First-principles data

Formula	Space group	Theory	Remark	Adsorption energy of H less that of CO by RPBE [eV]
η-phase (Nb$_3$Ni$_2$Si)	-	RPBE	+1.76 eV and +2.39 eV on other faces	2.37
B2 LiMg	-	RPBE	+0.12 eV on another face	0.41
Tb$_3$Au$_3$Ga$_8$	Immm	RPBE	+0.69 eV on another face	0.39